Calculated properties

clean rhodium (111) surface, ordered monolayer of the phosphonic acid C12H27O3P (R-PO(OH)2 → RPO3* + H2, R = dodecyl), 3.22 molecules per nm², 1 per cell / rev-vdW-DF2 (remark: this kind of calculation missed its lab check; such tilts were far too large) / tail-group tilt (from surface normal): 57 deg
bare WC(0001), ending in W, ordered monolayer of the phosphonic acid C4H11O3P (R-PO(OH)2 → RPO3H* + ½ H2, R = butyl), 4.55 molecules per nm², 1 per cell / rev-vdW-DF2 (remark: this kind of calculation missed its lab check; such tilts were far too large) / tail-group tilt (from surface normal): 37 deg
unfunctionalized AlN(10-10), ordered monolayer of the carboxylic acid C5H10O2 (R-COOH → RCOO* + H*, R = butyl, H* on a surface anion), 3.24 molecules per nm², 1 per cell / rev-vdW-DF2 (remark: this kind of calculation missed its lab check; such tilts were far too large) / tail-group tilt (from surface normal): 60 deg
unfunctionalized TiC(100), ordered monolayer of the carboxylic acid C7H6O2 (R-COOH → RCOO* + ½ H2, R = phenyl), 3.57 molecules per nm², 1 per cell / rev-vdW-DF2 (remark: this kind of calculation missed its lab check; such tilts were far too large) / tail-group tilt (from surface normal): 3 deg
unfunctionalized RuAl(110), ordered monolayer of the carboxylic acid C5H10O2 (R-COOH → RCOO* + ½ H2, R = butyl), 3.99 molecules per nm², 1 per cell / rev-vdW-DF2 (remark: this kind of calculation missed its lab check; r2SCAN+rVV10's magnetism here may be an artefact; such tilts were far too large) / tail-group tilt (from surface normal): 47 deg
clean silver (111) surface, ordered monolayer of the alcohol C10H5F17O (R-OH → RO* + ½ H2, R = 1H,1H,2H,2H-perfluorodecyl), 2.78 molecules per nm², 1 per cell / rev-vdW-DF2 (remark: this kind of calculation missed its lab check; such tilts were far too large) / tail-group tilt (from surface normal): 49 deg
clean nickel (111) surface, ordered monolayer of the phosphonic acid C11H25O3P (R-PO(OH)2 → RPO3H* + ½ H2, R = undecyl), 3.85 molecules per nm², 1 per cell / rev-vdW-DF2 (remark: this kind of calculation missed its lab check; such tilts were far too large) / tail-group tilt (from surface normal): 50 deg
unfunctionalized NiAl(110), ordered monolayer of the sulfonic acid C12H26O3S (R-SO3H → RSO3* + ½ H2, R = dodecyl), 4.33 molecules per nm², 1 per cell / rev-vdW-DF2 (remark: this kind of calculation missed its lab check; such tilts were far too large) / tail-group tilt (from surface normal): 38 deg
bare (001) face of tetragonal W₂N adopting the β-Mo₂N structure, ordered monolayer of the amine C12H27N (R-NH2 → RNH2*, R = dodecyl), 5.46 molecules per nm², 1 per cell / rev-vdW-DF2 (remark: this kind of calculation missed its lab check; such tilts were far too large) / tail-group tilt (from surface normal): 23 deg
clean aluminum (111) surface, ordered monolayer of the phosphonic acid C18H39O3P (R-PO(OH)2 → RPO3* + H2, R = octadecyl), 3.63 molecules per nm², 1 per cell / rev-vdW-DF2 (remark: this kind of calculation missed its lab check; such tilts were far too large) / tail-group tilt (from surface normal): 49 deg
unfunctionalized GaN(10-10), ordered monolayer of the phosphonic acid C6H2F5O3P (R-PO(OH)2 → RPO3H* + H*, R = pentafluorophenyl, H* on a surface anion), 3.04 molecules per nm², 1 per cell / rev-vdW-DF2 (remark: this kind of calculation missed its lab check; such tilts were far too large; protons moved, so the layer isn't quite the equation's product) / tail-group tilt (from surface normal): 35 deg
pristine (001) facet of monoclinic-phase ZrO₂, ordered monolayer of the carboxylic acid C11H5F17O2 (R-COOH → RCOO* + H*, R = 1H,1H,2H,2H-perfluorodecyl, H* on a surface anion), 3.73 molecules per nm², 1 per cell / rev-vdW-DF2 (remark: this kind of calculation missed its lab check; such tilts were far too large; includes a rearrangement of the surface) / tail-group tilt (from surface normal): 19 deg